Mg2ZrTiO6 (R3)
functional: AM05
E_form: -2.98 eV atom⁻¹

V2Ta2C3 (C2/m), (001) surface plane, 5.0 Å film
functional: GGA-PBEsol
γ_surf: 2.58 J/m²

Fe4Pt3Pd2 (C2/m), (001) surface, 7.7 Å film
functional: GGA-PBEsol
electronic DOS in a window of about ±0.2 eV centered on the Fermi energy: 0.945 states/eV per atom
spin polarization around the Fermi energy: -59.54 %
maximum local spin moment: 3.185 μB

Ga6N5Sb (Pm), neutral Cu interstitial defect (Cu_{i}), 24-atom cell, from the pure elements
functional: r2SCAN+SOC
remark: doubtful: it includes the strain energy of another functional's geometry
E_f: 2.69 eV